Calculated properties

Crystal	Symmetry	Functional	Compression modulus [GPa]
Gd2Mn2Ni5Cu3	P2/m	r2SCAN	129
HfBeAs	P-6m2	r2SCAN+rVV10	139
Co3RhO6	R3	r2SCAN	272
Rb5Li8Mg6H8F17	Amm2	r2SCAN+rVV10	61
TiNi2Zn	Fm-3m	r2SCAN	179
SrZn2Sb2	P-3m1	r2SCAN	48
Cu2BeGeS4	I-4	r2SCAN	89
CdZn2Ge3As2P4	Fdd2	r2SCAN	75